DFT results

r2SCAN predicts that Sn7GeSi4C4 (Cm) has a formation energy of 0.25 eV/atom. SevenNet-0 (machine-learned potential) gives CeTe (Fm-3m) a formation energy of -1.39 eV/atom. As measured, CeTe (Fm-3m) has a formation enthalpy of -1.56 eV/atom (298 K). revPBE+D3(BJ) gives InBi (Immm) (remark: doubtful: it includes the strain energy of another functional's geometry) a formation energy of 0.01 eV/atom. MACE-MPA-0 (machine-learned potential) gives ScInGa2Al4O12 (P1) a formation energy of -2.72 eV/atom.